Compound & Symmetry & Case & Method & Result \\
\hline
hexagonal TiSiO$_4$ & P6$_3$mc, hexagonal & - & r2SCAN & unit-cell edge length a 5.588 angstrom; cell length c 9.105 angstrom; theoretical density 1.887 g cm⁻³; mean nearest-neighbour (NN) spacing 1.649 angstrom \\
orthorhombic Ni$_2$Sc$_2$Si & Immm, orthorhombic & -1.5% biaxial strain in the (001) plane & r2SCAN & unit-cell edge length a 3.851 angstrom; lattice parameter b 4.896 angstrom; cell length c 7.978 angstrom; theoretical density 5.198 g cm⁻³; mean nearest-neighbour (NN) spacing 2.473 angstrom; shortest Ni–neighbor distance in the first coordination shell 2.304 angstrom \\